Within DFT (PBEsol), a neutral vacant Ba site in rhombohedral BaCu (R-3m) (28-atom cell, Ba-rich) is found to have a defect formation energy of 1.97 eV.